HSE06 (our DFT code) run on O/Sc(0001) finished: oxygen adsorption energy (θ = 1/4 ML) = -6.79 eV, energy of adsorption of additional oxygen from 1/4 up to 1/2 monolayer coverage = -6.73 eV, E_ads(O) from 1/2 to 1 ML = -6.64 eV, Δφ(θ = 1/4 ML) = -0.27 eV
r2SCAN (our DFT code, relaxing) run on Σ3(112) W grain boundary co-doped with B at interstitial position 1 and Si on the small-volume W site (2-fold cell) finished: average segregation energy per defect = -0.843 eV, grain boundary energy (GBE) = -0.278 J/m², excess free volume = 0.907 Å
PET-MAD (a learned potential) run on oxygen adsorbed on Be(0001) strained by -1.2% finished: oxygen adsorption energy (θ = 1/4 ML) = -4.43 eV, energy of adsorption of additional oxygen from 1/4 up to 1/2 monolayer coverage = -4.30 eV, E_ads(O) from 1/2 to 1 ML = -2.41 eV, ν(O–surface) at 1/4 ML coverage = 497 cm-1
r2SCAN (our DFT code, on a learned potential's structure, coarse mesh) run on Cu Σ5(100) twist boundary with V_Cu at the loose site finished: average segregation energy per defect = -0.739 eV, grain boundary energy (GBE) = 1.11 J/m²
PET-MAD (a learned potential) run on B hopping along Si³⁺-O-Si³⁺ at a Si(110)/SiO2 interface, model E (across 21: Si-O-Si 139°) with charge +1 finished: formation energy referenced to the atom in crystalline Si and the host in the same charge state = 2.50 eV, ΔE of the hop = 0.124 eV
a tunnelling model on r2SCAN (VASP, relaxed) run on Ga for Si in plane 2 (site 4, with 1 Ti and 4 Si as neighbours) at a contact of amorphous Ti0.50Si0.50 on Si, sample 19 finished: log₁₀ of contact resistivity ρ_c in Ω-cm² = -9.20
DFT-HSE06 run on silicon atom jump along Si(0)-Si(II)-O at the interface between Si(110) and SiO₂ (model D, entry 25, with Si-Si distance 2.35 Å and Si-O-Si angle 134°) under an applied strain of -0.1% finished: formation energy with respect to the atom in crystalline silicon = 2.59 eV, ΔE of the hop = 0.975 eV, E_m = 1.25 eV
PET-MAD (a learned potential) run on Σ3(111) Mo grain boundary co-doped with B and C at interstitial positions 1 and 3 respectively finished: average segregation energy per defect = -1.48 eV, grain boundary energy (GBE) = -0.953 J/m², excess free volume = 0.790 Å
the mean of r2SCAN and BEEF-vdW run on oxygen adsorbed on V(110) strained by +0.5% finished: oxygen adsorption energy (θ = 1/4 ML) = -5.17 eV, energy of adsorption of additional oxygen from 1/4 up to 1/2 monolayer coverage = -4.58 eV, E_ads(O) from 1/2 to 1 ML = -3.65 eV, Δφ(θ = 1/4 ML) = -0.15 eV, ν(O–surface) at 1/4 ML coverage = 506 cm-1, E(swapped) − E(unswapped) for the top two layers under oxygen = 0.00 eV/atom
r2SCAN (our DFT code, on a learned potential's structure) run on Ru (101̄1) GB with interstitial O (site 1, 2× supercell) finished: specific resistance γ_R = 0.5791 fΩ m²
r2SCAN (VASP, four layers) run on O/Ti(0001) finished: oxygen adsorption energy (θ = 1/4 ML) = -6.36 eV, energy of adsorption of additional oxygen from 1/4 up to 1/2 monolayer coverage = -6.05 eV, E_ads(O) from 1/2 to 1 ML = -5.22 eV, Δφ(θ = 1/4 ML) = -0.28 eV, ν(O–surface) at 1/4 ML coverage = 471 cm-1
PET-MAD (a learned potential) run on a Σ11(113) grain boundary in Cu with S in hole 1, in a 3-fold cell finished: average segregation energy per defect = 0.608 eV, grain boundary energy (GBE) = 0.65 J/m², excess free volume = 0.550 Å
r2SCAN (VASP, on a learned potential's structure, coarse mesh) run on Σ27(115) grain boundary in Ir with Si at interstitial site 1 finished: average segregation energy per defect = -1.23 eV
DFT-r2SCAN run on boron dopant replacing silicon at site 1 of atomic plane 5 (coordinated by 4 Si) at the interface between silicon and amorphous Ti₀.₅₀Si₀.₅₀, sample 1 finished: dopant-induced volume change = -12.1 Å³, energy retained once the dopant has been removed = 0.00069 eV, magnitude of the residual volume change after removing the dopant = 0.10 Å³
OrbMol (a learned potential, on PBE0 structures) run on CFI insertion into H₃C-GeH₃ finished: barrier to insertion = 77.91 kJ mol⁻¹, product energy relative to separated reactants = -271.86 kJ mol⁻¹, S–T gap of the attacking species = 116.46 kJ mol⁻¹
PET-MAD (a learned potential) run on O adlayer on a monolayer Al film atop Ru on Pt(111) under an imposed strain of -0.5% finished: oxygen adsorption energy (θ = 1/4 ML) = -5.36 eV, energy of adsorption of additional oxygen from 1/4 up to 1/2 monolayer coverage = -5.41 eV, E_ads(O) from 1/2 to 1 ML = -6.19 eV, ν(O–surface) at 1/4 ML coverage = 407 cm-1
r2SCAN (our DFT code, relaxing) run on B-doped W Σ5(310) GB (interstitial site 1) finished: average segregation energy per defect = -4.56 eV, grain boundary energy (GBE) = -2.19 J/m², excess free volume = 0.448 Å, specific resistance γ_R = 2.323 fΩ m²
the mean of r2SCAN and BEEF-vdW run on O adlayer on a monolayer Cu film atop Rh on Ru(0001) under an imposed strain of +3% finished: oxygen adsorption energy (θ = 1/4 ML) = -1.84 eV, energy of adsorption of additional oxygen from 1/4 up to 1/2 monolayer coverage = -0.962 eV, E_ads(O) from 1/2 to 1 ML = 0.333 eV, E(swapped) − E(unswapped) for the top two layers under oxygen = 0.26 eV/atom
PET-MAD (a learned potential) run on surface oxygen on a monolayer Pd film on Ru(0001) after 3 × 10⁻⁶ Torr·s of O₂ at 350 K finished: chemisorption energy of the last oxygen atoms added = -1.04 eV, ⟨E_ads(O)⟩ = -1.40 eV
DFT-r2SCAN run on C in a void on the film side of the a-Ti₀.₅₀(Si,Ge)0.50/Si₀.₅Ge₀.₅ interface (sample 4, site 3, coordinated to 1 Ti and 2 Ge) finished: dopant-induced volume change = 0.934 Å³, energy retained once the dopant has been removed = 0.0016 eV, magnitude of the residual volume change after removing the dopant = 0.087 Å³
HSE06 + SOC run on As in a void on the film side of the a-Ti₀.₅₀Si₀.₅₀/Si interface (sample 6, site 3, coordinated by 2 Ti and 6 Si) finished: dopant segregation energy referenced to the bulk = 0.313 eV, electron barrier height shift = 0.0839 eV
PET-MAD (a learned potential) run on O-to-O hopping of sulfur across Si⁴⁺ in glassy SiO₂ (model A, around site 28, ∠SiOSi = 126° and 147°) finished: ΔE of the hop = -0.174 eV, E_m = 2.49 eV
a tunnelling model on r2SCAN (VASP, relaxed) run on gallium dopant replacing silicon at site 3 of atomic plane 3 (coordinated by 4 Si) at the interface between silicon and amorphous Co₀.₅₀Si₀.₅₀, sample 2 finished: log₁₀ of contact resistivity ρ_c in Ω-cm² = -9.37
PET-MAD (a learned potential) run on O₂ on Re_ML/Ir(111) (ε = -4.5%, θ_O = 1/2 ML) finished: activation barrier for dissociation of O₂ = 0.00 eV, O₂ dissociative chemisorption energy = -7.03 eV